[PBEsol] MgCdZn2S4 (space group I-42m), uniaxially strained by -1.5% along [110]: lowest optical phonon frequency at Γ (imaginary shown as negative) = 72.61 cm-1, orientationally averaged electronic relative permittivity εr,∞ = 5.597, isotropically averaged refractive index n(λ → ∞) = 2.366
[PET-MAD-S 1.6 (machine-learned potential)] Zn2SnSiN4 (space group I-4): bulk modulus B0 = 171 GPa
[r2SCANh] SrLa2TiO6 (space group R-3): volume per atom = 14.6 Å³/atom
[LDA] ZrW2C (space group P6_3/mmc): mean density of states in a window of roughly ±0.2 eV centred on EF = 0.758 states/eV per atom
[PBEsol] Sn2Pt2S2Te5Se (space group Cm): volume per atom = 24.6 Å³/atom
[TASK] Ga2AlB2P5 (space group R3m), keeping the Ga2AlB2As5 lattice: computed minimum direct band gap = 1.177 eV
[HSEsol] VCr2 (space group Fd-3m): lowest optical phonon frequency at Γ (imaginary shown as negative) = 220.3 cm-1
[LMBJ] MgZnHgCl6 (space group Cm): computed band-gap energy = 4.07 eV
[SevenNet-l3i5 (machine-learned potential)] WMoPt4 (space group P4/mmm), +0.8% uniaxial strain along [001] (remark: without LO-TO splitting): ω_max(Γ) = 210 cm-1
[r²SCAN] Ti4IrAg (space group P4/mmm): volume per atom = 16.3 Å³/atom
[PBEsol] Cd4MgS4Se (space group R3m), (11-20) biaxial strain, ε = +0.8% (remark: doubtful): orientationally averaged electronic relative permittivity εr,∞ = 6.176, isotropically averaged refractive index n(λ → ∞) = 2.485
[AM05] Ag3NbSe4 (space group P-43m): volume per atom = 28.7 Å³/atom
[HSE06] Na3LuBrCl5 (space group P1): lowest optical phonon frequency at Γ (imaginary shown as negative) = 56.81 cm-1
[r²SCAN] Cs5F4Br (space group C2/m): computed band-gap energy = 4.92 eV
[BLYP] antifluorite dimagnesium carbide, (001) biaxial strain, ε = +3%: strain energy = 19.18 meV/atom, average in-plane stress (σxx + σyy)/2 (tensile > 0) = 6.989 GPa
[rVV10] TiMo3S6Te2 (space group P3m1), +3% biaxial strain in the (0001) plane: mean density of states in a window of roughly ±0.4 eV centred on EF = 0.282 states/eV per atom, strain energy = 22.25 meV/atom, average in-plane stress (σxx + σyy)/2 (tensile > 0) = 5.445 GPa